Relaxed structures from a DFT study of Ni on Ti's site in TiO2 (P42/mnm)

They can include metastable forms, forms that only their symmetry keeps from distorting, and reference structures, such as a clean host or a free molecule. Many lattices were held, and may come from another functional. Learned potentials proposed many of the starting structures, and made any amorphous part.

A supercell with the defect (1 Ni, 96 O and 47 Ti atoms, charge -2, net moment 2 μB), relaxed in HSE06:
144
Lattice="0 9.1924 8.8595 9.1924 0 -8.8595 0 9.1924 -8.8595" pbc="T T T"
O 7.783 7.782 -14.762
Ti 9.187 9.181 -14.82
O 8.303 5.494 -13.292
O 5.494 8.303 -13.292
O 8.294 10.089 -13.268
Ti 9.19 9.196 -11.875
Ti 9.167 4.565 -11.814
O 7.786 7.786 -11.801
Ti 4.556 9.154 -11.813
O 5.998 10.598 -11.807
O 7.786 12.386 -11.807
Ti 6.898 11.455 -10.352
O 8.297 5.488 -10.332
Ti 6.902 6.908 -10.349
O 5.487 8.296 -10.332
O 3.701 10.079 -10.341
O 8.291 10.091 -10.323
O 5.489 12.894 -10.338
O 8.302 14.681 -10.341
O 7.793 3.182 -8.86
Ti 4.603 4.602 -8.86
O 6.002 6.001 -8.858
O 3.182 7.793 -8.86
O 7.788 7.788 -8.86
Ti 4.604 9.204 -8.859
O 5.988 10.594 -8.861
O 7.788 12.393 -8.859
Ti 9.156 13.75 -8.859
Ti 6.953 2.253 -7.398
O 5.485 3.708 -7.376
O 3.708 5.484 -7.376
O 8.298 5.489 -7.387
Ti 2.247 6.938 -7.4
Ti 6.894 6.906 -7.38
O 5.488 8.297 -7.387
O 3.701 10.08 -7.378
O 8.291 10.091 -7.396
Ti 2.268 11.468 -7.41
Ti 6.912 11.462 -7.363
O 5.488 12.894 -7.381
O 8.301 14.68 -7.378
Ti 6.91 16.102 -7.414
O 8.259 0.934 -7.287
O 0.934 8.257 -7.286
Ti 4.597 4.594 -5.951
O 5.979 1.411 -5.89
O 3.191 3.191 -5.906
O 7.781 3.214 -5.89
Ti 9.171 4.572 -5.908
O 1.411 5.977 -5.891
O 6.001 6.001 -5.906
O 3.214 7.78 -5.89
O 7.786 7.785 -5.916
Ti 4.562 9.166 -5.902
O 1.409 10.601 -5.902
O 5.997 10.598 -5.912
O 3.196 12.388 -5.89
O 7.785 12.384 -5.913
Ti 4.586 13.778 -5.92
O 5.996 15.188 -5.891
O 8.296 10.089 -4.451
Ti 6.879 16.063 -4.454
Ti 2.317 2.31 -4.409
Ti 6.869 2.331 -4.412
O 5.493 3.698 -4.426
O 3.698 5.493 -4.425
O 8.304 5.494 -4.428
Ti 2.328 6.868 -4.41
Ti 6.886 6.88 -4.417
O 0.896 8.295 -4.409
O 5.495 8.304 -4.427
O 3.697 10.08 -4.432
Ti 2.303 11.498 -4.446
Ti 6.868 11.523 -4.446
O 0.887 12.888 -4.432
O 5.494 12.89 -4.434
O 3.698 14.685 -4.433
Ti 2.323 16.053 -4.446
O 3.196 3.196 -2.969
O 5.996 5.995 -2.969
O 7.783 7.783 -2.957
Ti 4.633 9.221 -2.954
O 5.977 10.603 -2.969
O 3.191 12.383 -2.953
O 7.78 12.407 -2.97
Ti 0.018 13.807 -2.952
O 1.41 15.169 -2.969
O 6.001 15.193 -2.954
O 3.213 16.971 -2.97
Ti 4.6 4.604 -2.939
O 1.405 5.998 -2.947
O 3.193 7.785 -2.948
O 1.406 10.599 -2.944
Ti 4.595 13.789 -2.908
O 8.258 10.127 -1.573
O 0.932 17.449 -1.573
O 0.889 3.701 -1.482
O 3.703 5.49 -1.479
Ti 2.275 6.919 -1.494
Ti 6.919 6.921 -1.453
O 0.901 8.293 -1.463
O 5.491 8.303 -1.482
O 3.703 10.087 -1.472
Ti 6.945 11.442 -1.457
Ti 2.298 11.491 -1.481
O 0.892 12.894 -1.473
O 5.485 12.9 -1.483
O 3.708 14.677 -1.483
Ti 2.233 16.125 -1.46
Ti 2.278 2.285 -1.449
Ni 0 0 0
O 1.44 1.44 -0.001
O 3.199 3.2 0
Ti 0.022 4.635 -0.001
Ti 4.596 4.596 0.001
O 1.403 5.989 -0.001
O 5.992 5.992 0
O 3.202 7.789 0
O 7.752 7.751 0
Ti 0.002 9.195 -0.001
Ti 4.572 9.181 0.002
O 1.403 10.596 0
O 6.009 10.59 0
O 3.189 12.382 -0.001
O 1.398 15.201 0.001
O 0.888 3.701 1.482
O 3.702 5.489 1.479
Ti 2.286 6.926 1.496
O 0.9 8.292 1.463
O 5.49 8.303 1.481
O 3.704 10.087 1.472
Ti 2.292 11.483 1.483
O 0.893 12.894 1.473
O 1.405 5.997 2.947
O 3.193 7.784 2.947
O 1.406 10.598 2.943
Ti 0.003 9.193 3.016
Ti 4.638 9.222 2.956
Ti 0.031 13.817 2.954
O 0.897 8.295 4.409
O 3.697 10.08 4.432
O 0.888 12.889 4.432
O 1.409 10.601 5.901
Ti 0.003 9.198 5.959
